According to r2SCAN, cryolite-type ErF6K3 (P2_1/c) has a high-frequency dielectric constant ε_∞ (r2SCAN) of 1.95.
According to r2SCAN, PbGeS2 (Pmc21) has a high-frequency dielectric constant ε_∞ (r2SCAN) of 11.56.
At the r2SCAN level, Ag7AuAl8O16 (P-6m2) shows a high-frequency dielectric constant ε_∞ (r2SCAN) of 5.47.
According to r2SCAN, cesium dithionate (P6_3mc) has a high-frequency dielectric constant ε_∞ (r2SCAN) of 2.33.